MgZnS2 (P3m1); r²SCAN; Mg root mean square displacement (1D RMSD) at 0 K: 0.059 Å; Zn root mean square displacement (1D RMSD) at 0 K: 0.049 Å; S root mean square displacement (1D RMSD) at 0 K: 0.052 Å
triclinic Rb2AgPS4 (P-1, triclinic), conduction electrons; r²SCAN + spin-orbit coupling; Seebeck coefficient α for a doping density of 1e+18/cm³ at room temperature: -581 uV/K; Seebeck coefficient α for a doping density of 1e+19/cm³ at room temperature: -384 uV/K; Seebeck coefficient α for a doping density of 1e+20/cm³ at room temperature: -198 uV/K; Seebeck coefficient α for a doping density of 1e+21/cm³ at room temperature: -49 uV/K
tetragonal YbBi2O4Cl (P4/mmm, tetragonal); r²SCAN; theoretical E_g: 0.9 eV
Li4Ga3Si3O12Br sodalite; r²SCAN; powder SHG coefficient: 0.61 pm/V; d_max for E(2ω) ∥ E(ω): 0.84 pm/V; refractive index: 1.603; Miller coefficient: 0.159 pm/V
monoclinic C9H9Br2CuN2 (C2/m, monoclinic), holes; r²SCAN + spin-orbit coupling (remark: The undoped crystal's own electrons and holes change the coefficient by 10 μV/K or more up to 10¹⁹ per cm³ at 300 K, up to 10²¹ at 600 K and up to 10²¹ at 900 K, and the second set's often at heavier doping and lower temperature too. Those values, of which some even have their sign reversed, hang on the gap, and on giving electrons and holes the same relaxation time. r2SCAN usually makes a gap too narrow. HSE06 gives these bands a gap of 1.19 eV; The holes are so heavy that they may hop rather than move in bands, which the calculation assumes); largest ratio of power factor to scattering time at room temperature: 5.5 ×10¹⁰ W/(m K² s); largest ratio of power factor to scattering time at 600 K: 4.5 ×10¹⁰ W/(m K² s); largest ratio of power factor to scattering time at 900 K: 1.5 ×10¹⁰ W/(m K² s)
orthorhombic CsHSi2O5 (Pnma, orthorhombic), holes; HSE06 + spin-orbit coupling (remark: The holes are so heavy that they may hop rather than move in bands, which the calculation assumes); Seebeck coefficient α for a doping density of 1e+18/cm³ at 600 K: 800 uV/K; Seebeck coefficient α for a doping density of 1e+19/cm³ at 600 K: 602 uV/K; Seebeck coefficient α for a doping density of 1e+20/cm³ at 600 K: 403 uV/K; Seebeck coefficient α for a doping density of 1e+21/cm³ at 600 K: 205 uV/K
tetragonal ZnIrTaO6 (P42nm, tetragonal), at 300 K; r²SCAN; 50% quantile of the κ_L-weighted phonon frequency distribution for a 100 nm grain size: 74 cm-1; 90% quantile of the κ_L-weighted phonon frequency distribution for a 100 nm grain size: 215 cm-1
orthorhombic Cr2SiO4 (Fddd, orthorhombic), at 600 K; r²SCAN+U; median speed of heat-carrying phonons along the lowest-κ direction: 2.2 km s⁻¹; κ-weighted median phonon lifetime for transport along the least conductive direction: 5.9 ps
trigonal NaLiNb2Se4 (P-3m1, trigonal); r²SCAN; avg. on-site spring constant k of Na: 42 N/m; avg. on-site spring constant k of Li: 28 N/m; avg. on-site spring constant k of Nb: 264 N/m; avg. on-site spring constant k of Se: 158 N/m
monoclinic Ag2Al2TeSe3 (C2, monoclinic), at 300 K; r²SCAN+rVV10; median mean free path of heat carriers: 6.5 nm; v_median of heat-carrying phonons: 1.4 km s⁻¹; median relaxation time of heat-carrying phonons: 5.1 ps
monoclinic Na4Li5(BO3)3 (C2/c, monoclinic); r²SCAN; highest infrared-active longitudinal optical mode frequency: 1367 cm-1
wurtzite-stannite Ag2ZnSiS4, holes; HSE06 + spin-orbit coupling; Seebeck coefficient α for a doping density of 1e+18/cm³ at 600 K: 663 uV/K; Seebeck coefficient α for a doping density of 1e+19/cm³ at 600 K: 465 uV/K; Seebeck coefficient α for a doping density of 1e+20/cm³ at 600 K: 273 uV/K; Seebeck coefficient α for a doping density of 1e+21/cm³ at 600 K: 108 uV/K